Computed values

According to harmonic transition-state theory on RPBE//rev-vdW-DF2, the reaction Rh(EtCp)(cod)* → Rh(cod)* + (EtCp)* on Rh(111) precovered with 5.7 CO per nm² (1.57 nm² cell, cod: 1,5-cyclooctadiene) (remark: the saddle is mainly another motion than the bond's breaking; may be too fast, as any rise to the separated fragments isn't counted) has a log10 of the forward rate constant in s⁻¹ (200 °C) of 10.2, a log10 of the forward rate constant in s⁻¹ (300 °C) of 10.6 and a log10 of the forward rate constant in s⁻¹ (400 °C) of 10.9.
According to harmonic transition-state theory on r2SCAN+rVV10//rev-vdW-DF2, the reaction CoCp(CO)* → Co(Cp)* + CO* on Co(0001) (remark: the same calculation in rev-vdW-DF2 missed its lab check on barriers) has a log10 of the forward rate constant in s⁻¹ (200 °C) of 8.5, a log10 of the forward rate constant in s⁻¹ (300 °C) of 9.3, a log10 of the forward rate constant in s⁻¹ (400 °C) of 9.9 and a log10 of the backward rate constant in s⁻¹ (300 °C, per site at unit coverages) of 9.8.
At the harmonic transition-state theory on rev-vdW-DF2 level, the reaction of adsorbed Al(CH3)3F with adsorbed PtF5 to form adsorbed Al(CH3)2F and Pt(CH3)F5 on Pt(111) (remark: this method missed its lab check on barriers; a bond is so stretched that an adsorbate may be little more than its pieces; a lower minimum lies just before the saddle; only an estimate, as no saddle converged) shows a log10 of the forward rate constant in s⁻¹ (200 °C, per site at unit coverages) of 1.7, a log10 of the forward rate constant in s⁻¹ (300 °C, per site at unit coverages) of 3.6 and a log10 of the forward rate constant in s⁻¹ (400 °C, per site at unit coverages) of 4.9.
At the harmonic transition-state theory on RPBE//rev-vdW-DF2 level, the reaction Ru(CH2CHCH2)2(cod)* → Ru(CH2CHCH2)2* + cod* on Ru(0001) precovered with 10.1 H per nm² (1.59 nm² cell, cod: 1,5-cyclooctadiene) (remark: the search may have missed a lower arrangement of the layer; DFT didn't follow the whole path; may be too fast, as any rise to the separated fragments isn't counted; the reactant is unbound in this method, so this means little) shows a log10 of the forward rate constant in s⁻¹ (200 °C) of -6.3, a log10 of the forward rate constant in s⁻¹ (300 °C) of -2.7 and a log10 of the forward rate constant in s⁻¹ (400 °C) of -0.2.